Calculations on the (100) surface of InGaSb2 [Pna21] with r2SCAN yield a specific surface energy of 0.42 J/m2.

With r2SCAN, we obtain for the (0001) surface of YOs3Be2Al6 [P6/mmm] a specific surface energy of 1.77 J/m2.

With r²SCAN+U+rVV10, we obtain for the (011) surface of CuNi2(PO4)2 [P21/c] a specific surface energy of 0.90 J/m2.

Calculations on the tetragonal FeGa₃(111) surface [P4₂/mnm] (no spin) with r2SCAN yield a specific surface energy of 1.39 J/m2.

With r2SCAN, we obtain for the (021) surface of InAl2P3 [Cc] a specific surface energy of 1.11 J/m2.

With r²SCAN+U, we obtain for the (001) surface of alpha-VO(SO4) [P4/n] a specific surface energy of 0.15 J/m2.

Calculations on the rhombohedral ScHfN₂(10-14) surface [R-3m] with r2SCAN yield a specific surface energy of 1.55 J/m2.

Calculations on the monoclinic Pb₂O₃(10-1) surface [P2₁/c] with r2SCAN yield a specific surface energy of 0.54 J/m2.